DFT results

## 4H-SiC (space group P63mc), Al–Be complex (AlSi–BeSi), most favourable atomic arrangement for each defect charge
DD-r²SCAN results
remark: the pair may not be bound; not checked against measurements
minimum eigenvalue of the elastic dipole tensor P(q = -2), electron chemical potential at the VBM (positive for a defect that expands the host): 2.1 eV
median eigenvalue of Pij for q = -2 and EF = Ev (positive = lattice expansion): 4.4 eV
largest elastic dipole eigenvalue at charge -2, Fermi energy at the valence-band maximum (positive if the lattice expands): 10.7 eV

## HfO2 (space group Pca21), Ta on Hf's site next to Y on Hf's site, in its lowest form at each charge
HSE06 results
remark: not checked against measurements
lowest principal elastic dipole moment at charge 0 (positive sign: defect expands the lattice): 2.4 eV
P2 (q = 0), elastic dipole tensor eigenvalue with P1 ≤ P2 ≤ P3 (positive for expansion): 4.2 eV
maximum eigenvalue of the elastic dipole tensor Pij for q = 0 (positive = expansive): 8.2 eV